Calculated properties

Compound  Symmetry  System  Theory  E<sub>f</sub> [eV]
VAgF<sub>6</sub>  R-3  neutral vacancy on the F sublattice, 32-atom cell, from the pure elements  r2SCAN  2.9